Computed values

r²SCAN run on KPdF3 (Pm-3m) finished: net magnetic moment = 0.00 μB/atom
r²SCAN run on GaAl₃N₄ (I4̄2m) finished: net magnetic moment = 0.00 μB/atom